At the DFT (r2SCAN) level, La8MgCo2 in C2/m shows a number of electrons in occupied 5d states per La atom of 2.4, a centroid of the occupied La 5d PDOS (EF = 0) of -1.27 eV, a number of electrons in occupied 4f states per La atom of 0.1, a centroid of the occupied La 4f PDOS (EF = 0) of -1.12 eV, a number of electrons in occupied 3d states per Co atom of 7.9 and a centroid of the occupied Co 3d PDOS (EF = 0) of -1.76 eV.
According to r2SCAN+rVV10, platinum pentafluoride (PtF5) in C2/c has a number of electrons in occupied 5d states per Pt atom of 7.1, a centre of gravity of the occupied Pt 5d states with respect to the top of the valence band of -4.53 eV, a number of electrons in occupied 2p states per F atom of 5.4 and a centre of gravity of the occupied F 2p states with respect to the top of the valence band of -3.25 eV.
According to DFT (r2SCAN), Y2Mg3Ni2 in Cmmm has a number of electrons in occupied 4d states per Y atom of 2.4, a centroid of the occupied Y 4d PDOS (EF = 0) of -2.03 eV, a number of electrons in occupied 3d states per Ni atom of 8.9 and a centroid of the occupied Ni 3d PDOS (EF = 0) of -1.92 eV.
At the DFT (r2SCAN) level, GdY2SbO7 in Cmcm shows a number of electrons in occupied 5d states per Gd atom of 1.1, a centre of gravity of the occupied Gd 5d states with respect to the top of the valence band of -2.25 eV, a number of electrons in occupied 4f states per Gd atom of 7.1, a centre of gravity of the occupied Gd 4f states with respect to the top of the valence band of -2.54 eV, a number of electrons in occupied 4d states per Y atom of 1.2 and a centre of gravity of the occupied Y 4d states with respect to the top of the valence band of -2.46 eV.
According to DFT (r2SCAN), BiMgO3 in Pnma has a number of electrons in occupied 6s states per Bi atom of 1.5, a centroid of the occupied Bi 6s PDOS (EF = 0) of -9.11 eV, a number of electrons in occupied 6p states per Bi atom of 1.3, a centroid of the occupied Bi 6p PDOS (EF = 0) of -4.66 eV, a number of electrons in occupied 2p states per O atom of 5.1 and a centroid of the occupied O 2p PDOS (EF = 0) of -3.14 eV.
At the DFT (r2SCAN) level, CaB2O4 in Pbcn shows a number of electrons in occupied 2p states per B atom of 1.1, a centre of gravity of the occupied B 2p states with respect to the top of the valence band of -4.76 eV, a number of electrons in occupied 2p states per O atom of 5.0 and a centre of gravity of the occupied O 2p states with respect to the top of the valence band of -2.72 eV.
According to DFT (r2SCAN), Ba4CePd3O12 in C2/m has a number of electrons in occupied 5p states per Ba atom of 5.9, a centre of gravity of the occupied Ba 5p states with respect to the top of the valence band of -11.13 eV, a number of electrons in occupied 5d states per Ce atom of 1.6, a centre of gravity of the occupied Ce 5d states with respect to the top of the valence band of -3.03 eV, a number of electrons in occupied 4f states per Ce atom of 1.0 and a centre of gravity of the occupied Ce 4f states with respect to the top of the valence band of -1.57 eV.
According to DFT (r2SCAN), La2Te4SO14 in P-1 has a number of electrons in occupied 5p states per Te atom of 1.9, a centre of gravity of the occupied Te 5p states with respect to the top of the valence band of -3.97 eV, a number of electrons in occupied 3p states per S atom of 1.2, a centre of gravity of the occupied S 3p states with respect to the top of the valence band of -6.01 eV, a number of electrons in occupied 2p states per O atom of 4.9 and a centre of gravity of the occupied O 2p states with respect to the top of the valence band of -2.41 eV.
At the DFT (r2SCAN) level, Pd12Ag5Au in C2/m shows a number of electrons in occupied 4d states per Pd atom of 9.4, a centroid of the occupied Pd 4d PDOS (EF = 0) of -2.05 eV, a number of electrons in occupied 4d states per Ag atom of 9.8, a centroid of the occupied Ag 4d PDOS (EF = 0) of -4.12 eV, a number of electrons in occupied 5d states per Au atom of 9.7 and a centroid of the occupied Au 5d PDOS (EF = 0) of -3.95 eV.
At the DFT (r2SCAN) level, TiMnCoSi in F-43m shows a number of electrons in occupied 3d states per Ti atom of 3.0, a centre of gravity of the occupied Ti 3d states with respect to the top of the valence band of -2.49 eV, a number of electrons in occupied 3d states per Mn atom of 6.2, a centre of gravity of the occupied Mn 3d states with respect to the top of the valence band of -1.35 eV, a number of electrons in occupied 3d states per Co atom of 8.0 and a centre of gravity of the occupied Co 3d states with respect to the top of the valence band of -2.30 eV.
At the DFT (r2SCAN) level, CrRuAs in Pnma shows a number of electrons in occupied 3d states per Cr atom of 5.0, a centroid of the occupied Cr 3d PDOS (EF = 0) of -2.16 eV, a number of electrons in occupied 4d states per Ru atom of 7.4, a centroid of the occupied Ru 4d PDOS (EF = 0) of -2.87 eV, a number of electrons in occupied 4s states per As atom of 1.5 and a centroid of the occupied As 4s PDOS (EF = 0) of -12.66 eV.
At the r2SCAN+rVV10 level, Rb2UPuSe6 in Fm-3m shows a number of electrons in occupied 4p states per Rb atom of 6.0, a centroid of the occupied Rb 4p PDOS (EF = 0) of -10.81 eV, a number of electrons in occupied 6d states per U atom of 2.9, a number of electrons in occupied 5f states per U atom of 2.9, a centroid of the occupied U 5f PDOS (EF = 0) of -1.64 eV and a number of electrons in occupied 6d states per Pu atom of 2.5.